Simulation summary

amorphous InGaZnO4, O atom (bonded to 1 In and 2 Ga; 2.84 Å from the defect) at an O vacancy (charge 0; the missing O was bonded to 2 In and 1 Ga; nearest metals In at 1.4 Å, Ga at 1.7 Å, In at 2.2 Å, Ga at 3.7 Å and Ga at 3.7 Å); LAK on r2SCAN geometries (remark: such values missed their lab check; a learned potential made the glass); ¹⁷O quadrupolar coupling constant C_Q 6.58 MHz
amorphous In-Zn oxide (In:Zn = 1:5), O atom (bonded to 1 In and 3 Zn; to 4 Zn without the defect; 3.01 Å from the defect) at interstitial H (charge -1; as H on metal; nearest metals Zn at 1.6 Å, Zn at 1.7 Å, Zn at 2.4 Å, Zn at 2.6 Å and Zn at 3.1 Å); r2SCAN meta-GGA (remark: such values missed their lab check; a learned potential made the glass; usually not the lowest form at this charge); ¹⁷O quadrupolar coupling constant C_Q -1.20 MHz; asymmetry parameter of the nuclear quadrupole interaction 0.61